Calculated properties

CGe6Si3 [I-4m2, tetragonal] by HSE06 => calculated band gap 0.47 eV
AsBr2F [Cm, monoclinic], lattice parameters set to AsFCl2 values by r²SCAN+D3(BJ) (remark: doubtful: it relaxed to a cell whose proportions differ from the given one's by over 8%) => calculated band gap 3.05 eV
CoI3 [C2/m] by LDA => calculated band gap 0.46 eV
PbGe4SiN8 [I-4], +1.6% uniaxial strain along [001] by r2SCAN => calculated band gap 1.43 eV
C2HfZr [P-6m2, hexagonal] by r2SCAN => calculated band gap 0.00 eV
As2Ca2Cl2OTi2 [I4/mmm, tetragonal] by HSEsol => calculated band gap 0.00 eV
PbHg2Te3 [P-3m1] by PBEsol+D3(BJ) => calculated band gap 0.00 eV
nitronium nitrate (nitric anhydride), at 1 GPa by evGW@r²SCAN => calculated band gap 7.22 eV
Mg2CdZn2Se5 [I-4m2], +2.4% uniaxial strain along [100] by r²SCANh => calculated band gap 2.59 eV
N2NbTa [Pmma, orthorhombic] by HSEsol+SOC => calculated band gap 0.00 eV
BiGeIn [Cm, monoclinic] by HISS => calculated band gap 0.00 eV
Ga2BNP2 [Cm] by MS0 => calculated band gap 0.72 eV